{"formula": "Ir1 Ta1 Ti4 (103) surface", "sg": "P4/mmm", "xc": "r2SCAN meta-GGA", "WF [eV]": 4.52}
{"formula": "Sc3Ga2Ge3", "sg": "Cmcm", "xc": "r2SCAN meta-GGA", "magnetization M [μ_B/atom]": 0.00}
{"formula": "Ag17 Cu23 (011) surface", "sg": "P1", "xc": "RPBE", "specific surface energy [J/m2]": 0.78}
{"formula": "Er1 K1 Te2", "sg": "R-3m", "xc": "r2SCAN meta-GGA", "G-modulus [GPa]": 20, "tensile modulus [GPa]": 50}
{"formula": "In1 N3 Sc4", "sg": "P63/mmc", "xc": "r2SCAN meta-GGA", "theoretical density [g/cm³]": 4.93, "energy above the lowest-energy combination of other phases [meV/atom]": -1, "cohesion energy [eV/atom]": 5.89, "N(EF) [per eV per atom]": 0.24}
{"formula": "Ge16 Hg1 O48 Zn15", "sg": "R3", "xc": "r2SCANh", "atomic volume [Å^3/atom]": 9.9}
{"formula": "CaFe2Si4O12", "sg": "C2", "xc": "r2SCAN+U", "atomic volume [Å^3/atom]": 11.3}
{"formula": "Fe1 Mn7", "sg": "P4/mmm", "xc": "r2SCAN meta-GGA", "area-averaged γ of the equilibrium crystal shape (ECS) [J/m2]": 1.70, "flatness of the Wulff construction": 1, "elongation of the equilibrium crystal shape": 1, "sphericity of the equilibrium crystal shape": 0.95, "energy of formation of a 5 nm nanocrystal [eV/atom]": 0.225}
{"formula": "Hf5CuPb3", "sg": "P63/mcm", "xc": "r2SCAN meta-GGA", "atomic volume [Å^3/atom]": 21.1}
{"formula": "Cu4 F12 Sr1", "sg": "Im-3", "xc": "r2SCAN meta-GGA", "theoretical density [g/cm³]": 4.26, "energy above the lowest-energy combination of other phases [meV/atom]": -1, "cohesion energy [eV/atom]": 3.80, "N(EF) [per eV per atom]": 0.08}
{"formula": "As2 O8 Rb2 Ti1", "sg": "Pnma", "xc": "r2SCAN meta-GGA", "magnetization M [μ_B/atom]": 0.00}
{"formula": "O11 P2 W2", "sg": "P21/m", "case": "Si at the P position (Si_P)", "xc": "r2SCAN, against HSE06's band edges", "ionization energy of the deepest defect level, measured from the nearer band edge [eV]": 1.22, "acceptor transition level of the dopant relative to the valence-band maximum [eV]": 1.22}
{"formula": "Hf2Ge", "sg": "I4/mcm", "case": "(332) surface", "xc": "r2SCAN meta-GGA", "specific surface energy [J/m2]": 2.13}
{"formula": "PdAl31Bi16P16", "sg": "C2", "xc": "r2SCAN+rVV10", "bulk elastic modulus [GPa]": 66}
{"formula": "wurtzite-derived Mg2SbN3", "sg": "Cmc21", "xc": "r2SCAN meta-GGA", "theoretical density [g/cm³]": 4.36, "energy above the lowest-energy combination of other phases [meV/atom]": -8, "cohesion energy [eV/atom]": 3.91}
{"formula": "MgWO4", "sg": "Cmmm", "observed": "MgWO4 (P2/c): density 6.89 g/cm³", "xc": "r2SCAN meta-GGA", "theoretical density [g/cm³]": 6.81, "cohesion energy [eV/atom]": 6.01}
{"formula": "Al8 O14 Si1 (100) surface", "sg": "Pmc21", "case": "atoms: as cut", "xc": "r2SCAN meta-GGA", "remark": "a learned potential puts a cut that couldn't be used 0.58 J/m² lower", "E_vac − E_VBM (semilocal DFT) [eV]": 5.85, "electron affinity (semilocal DFT) [eV]": 1.81}
{"formula": "Li1 Mo4 Nd2 O16 Rb1", "sg": "C2/c", "xc": "HSE06 hybrid DFT", "remark": "4f levels left out", "calculated smallest direct gap [eV]": 4.83}
{"formula": "Ag16HgCd7Si8S32", "sg": "Cm", "case": "(100) surface", "xc": "r2SCAN meta-GGA", "specific surface energy [J/m2]": 0.23}
{"formula": "B2 VTc (210) surface", "xc": "r2SCAN meta-GGA", "specific surface energy [J/m2]": 3.51}
{"formula": "Cu2 Ga2 Sm1 (112) surface", "sg": "P4/nmm", "xc": "r2SCAN meta-GGA", "energy of adsorption of H2O (r²SCAN meta-GGA) [eV]": -0.94, "energy of adsorption of NH3 (r²SCAN meta-GGA) [eV]": -1.08, "r2SCAN adsorption energy difference (H2O minus NH3) [eV]": 0.137}
{"formula": "SrIn2Te2Se2", "sg": "F222", "xc": "r2SCAN+rVV10", "atomic volume [Å^3/atom]": 32.4}
{"formula": "TlTa2S4", "sg": "P-6m2", "xc": "r2SCAN+rVV10", "magnetization M [μ_B/atom]": 0.00}
{"formula": "W4Mo", "sg": "I4/m", "case": "(310) surface", "xc": "r2SCAN meta-GGA", "remark": "on (310), O next to Mo and W, H to Mo", "energy barrier for H2O dissociation from the molecularly adsorbed state (r²SCAN) [eV]": 0.44, "r²SCAN transition state energy for dissociative chemisorption of H2O [eV]": -0.241}